{"compound": "Ti2Co3Ir", "space_group": "Pmn21", "method": "DFT-PBEsol", "remark": "doubtful: the cell and its end members may not have kept one structure", "formation energy referenced to the Pnma phases of TiIr2 and TiCo2 [meV atom⁻¹]": -14.94}